DFT results

DFT (r2SCAN) predicts that the (230) surface of Mg3WN4 (Pmn21) has a surface energy of 1.33 J/m².
r2SCAN+rVV10 gives the (110) surface of K5ThF9 (Cmc21) a surface energy of 0.47 J/m².
DFT-PBEsol predicts that the (13-1) surface of CuGe2As3 (Cc) has a surface energy of 0.70 J/m².
DFT (r2SCAN) gives the (210) surface of Zr3SnC (Pm-3m) a surface energy of 1.66 J/m².